First-principles data

According to HSE06, triclinic Mo10PbRe2S10Se6Th (space group P-1, no. 2) (temperature: 300) has a κ_ph at 300 K along the most thermally conductive direction, from the BTE at the HSE06 level of 0.93 W/mK, an average isotopically pure lattice thermal conductivity at 300 K (BTE, HSE06) of 0.74 W/mK, a relative weight of the four-phonon channel in the scattering of phonons that carry heat, from HSE06-based Boltzmann transport at 300 K of 7.0 %, a phonon MFP at 50% of cumulative κ_L at 300 K from the HSE06 Boltzmann transport equation of 5.6 nm, a lattice contribution to the a-axis thermal conductivity at 300 K (HSE06 + BTE) of 0.80 W/mK and a BTE-calculated LTC along the b axis at 300 K using HSE06 of 0.74 W/mK.
At the HSE06 level, monoclinic Hg2O7Sb2 (space group C2/c, no. 15) (temperature: 300) shows a κ_ph at 300 K along the most thermally conductive direction, from the BTE at the HSE06 level of 3.34 W/mK, an average isotopically pure lattice thermal conductivity at 300 K (BTE, HSE06) of 2.77 W/mK, a relative weight of the four-phonon channel in the scattering of phonons that carry heat, from HSE06-based Boltzmann transport at 300 K of 16.5 %, a phonon MFP at 50% of cumulative κ_L at 300 K from the HSE06 Boltzmann transport equation of 16.5 nm, a lattice contribution to the a-axis thermal conductivity at 300 K (HSE06 + BTE) of 3.29 W/mK and a BTE-calculated LTC along the b axis at 300 K using HSE06 of 2.49 W/mK.
At the HSE06 level, triclinic CuO6Y3 (space group P-1, no. 2) shows a κ_ph at 300 K along the most thermally conductive direction, from the BTE at the HSE06 level of 7.24 W/mK.
At the HSE06 level, rhombohedral IrNaO2 (space group R-3m, no. 166) (temperature: 300) shows a κ_ph at 300 K along the most thermally conductive direction, from the BTE at the HSE06 level of 57.98 W/mK, an average isotopically pure lattice thermal conductivity at 300 K (BTE, HSE06) of 41.16 W/mK, a relative weight of the four-phonon channel in the scattering of phonons that carry heat, from HSE06-based Boltzmann transport at 300 K of 19.3 %, a phonon MFP at 50% of cumulative κ_L at 300 K from the HSE06 Boltzmann transport equation of 76.1 nm, a lattice contribution to the a-axis thermal conductivity at 300 K (HSE06 + BTE) of 57.98 W/mK and a BTE-calculated LTC along the b axis at 300 K using HSE06 of 57.98 W/mK.